Calculated properties

According to r²SCAN, a titanium dopant on a vanadium site (site 3 of 3) in Hf₂Ta₂V₃C₇ (R3m, rhombohedral) (11.1% Ti) has an average DOS within approximately ±0.4 eV of the Fermi level of 0.353 states/eV per atom. According to HSE, a neutral nickel monovacancy (site 1 of 2) in Ni₃Ag₃Sn₂ (Pmm2, orthorhombic) (32-atom cell) has an average DOS within approximately ±0.4 eV of the Fermi level of 0.392 states/eV per atom. At the GGA-PBEsol level, a strontium dopant on a uranium site in U₂PtC₂ (I4/mmm, tetragonal) (1 in 10) shows an average DOS within approximately ±0.4 eV of the Fermi level of 1.713 states/eV per atom, a spin polarization near the Fermi level of 49.03 %, a cell spin magnetic moment of 9.173 μB and a max. atomic spin moment ms of 0.868 μB. According to optB86b-vdW, a zinc dopant on a copper site in Ca₄Cu (P4̄2₁c, tetragonal) (25% Zn) has an average DOS within approximately ±0.4 eV of the Fermi level of 0.971 states/eV per atom. At the GGA-PBEsol level, a neutral manganese monovacancy in Sr₂MnFeO₆ (P4/mmm, tetragonal) (40-atom cell) shows an average DOS within approximately ±0.4 eV of the Fermi level of 0.389 states/eV per atom, a spin polarization near the Fermi level of 51.48 %, a cell spin magnetic moment of 20.28 μB and a max. atomic spin moment ms of 2.673 μB. According to HSE, a neutral germanium antisite on the aluminum site (site 1 of 3) in Al₅Ge (Cmmm, orthorhombic) (36-atom cell) has an average DOS within approximately ±0.4 eV of the Fermi level of 0.350 states/eV per atom. At the GFN1-xTB (tight binding) level, SiGe₈C (Cm, monoclinic) shows an average DOS within approximately ±0.4 eV of the Fermi level of 0.137 states/eV per atom. According to vdW-DF-cx, HfNi₂Si₂ (I4/mmm, tetragonal) has an average DOS within approximately ±0.4 eV of the Fermi level of 0.561 states/eV per atom. According to r²SCAN, FePd4 (I4/m) has an average DOS within approximately ±0.4 eV of the Fermi level of 0.844 states/eV per atom, a spin polarization near the Fermi level of -50.24 %, a G_Hill of 54.13 GPa, a VRH Young's modulus of 147.9 GPa, a stiffness matrix element C11 of 240.9 GPa and a stiffness matrix element C12 of 143.7 GPa. According to vdW-DF-cx, a neutral copper antisite on the platinum site (site 1 of 4) in Pt₂Cu₃ (Pm, monoclinic) (30-atom cell) has an average DOS within approximately ±0.4 eV of the Fermi level of 0.516 states/eV per atom. At the N12 level, a zinc dopant on a nickel site in Hf₃Co₇Ni₂ (C2/m, monoclinic) (1 in 6) shows an average DOS within approximately ±0.4 eV of the Fermi level of 1.201 states/eV per atom, a spin polarization near the Fermi level of -28.07 %, a cell spin magnetic moment of 15.57 μB and a max. atomic spin moment ms of 0.887 μB. At the r2SCAN+SOC level, ScZn₂Ga (P4/mmm, tetragonal) shows an average DOS within approximately ±0.4 eV of the Fermi level of 0.504 states/eV per atom. According to GGA-PBEsol, CuGaGe (F4̄3m, cubic) (remark: doubtful) has an average DOS within approximately ±0.4 eV of the Fermi level of 0.337 states/eV per atom. According to WC, MgPd₂Cu (C2/m, monoclinic) has an average DOS within approximately ±0.4 eV of the Fermi level of 0.238 states/eV per atom. At the HSE level, a neutral F interstitial in Rb2PdF5 (P4/mmm) (32-atom cell) shows an average DOS within approximately ±0.4 eV of the Fermi level of 0.082 states/eV per atom. According to r²SCAN, a nickel dopant on a copper site in Rh₃CuAl₄ (Pmmm, orthorhombic) (1 in 4) has an average DOS within approximately ±0.4 eV of the Fermi level of 0.367 states/eV per atom. According to SG4, a vanadium dopant on a titanium site in Ag₂CuTiS₄ (I4̄2m, tetragonal) (1 in 4) has an average DOS within approximately ±0.4 eV of the Fermi level of 0.489 states/eV per atom. At the GGA-PBEsol level, a thallium dopant on an indium site (11-fold site) in SrAg₆In₄ (P3, trigonal) (1 in 12) shows an average DOS within approximately ±0.4 eV of the Fermi level of 0.389 states/eV per atom. According to HSE, La₂Ir₄GeSi₃ (P4̄m2, tetragonal) has an average DOS within approximately ±0.4 eV of the Fermi level of 0.406 states/eV per atom. According to HSE12s, PtNi₃ (P6₃/mmc, hexagonal) (remark: doubtful: the cells may be in different spin or electronic states, so their differences needn't come from the stated change) has an average DOS within approximately ±0.4 eV of the Fermi level of 0.322 states/eV per atom, a spin polarization near the Fermi level of -48.95 % and a max. atomic spin moment ms of 1.296 μB. At the rev-vdW-DF2 level, a neutral selenium antisite on the sulfur site in Y₆PSe₃S₂ (C2/m, monoclinic) (36-atom cell) shows an average DOS within approximately ±0.4 eV of the Fermi level of 0.384 states/eV per atom. According to optB88-vdW, a boron dopant on a sulfur site (site 3 of 3) in Pt₂S₃ (C2/m, monoclinic) (1 in 18) has an average DOS within approximately ±0.4 eV of the Fermi level of 0.210 states/eV per atom. At the r2SCAN+SOC level, a sulfur dopant on an arsenic site (site 6 of 8) in InAl₃B₄As₈ (Cm, monoclinic) (1 in 24) shows an average DOS within approximately ±0.4 eV of the Fermi level of 0.104 states/eV per atom. According to GGA-PBEsol, CuAl2-type AgIn₂ has an average DOS within approximately ±0.4 eV of the Fermi level of 0.378 states/eV per atom.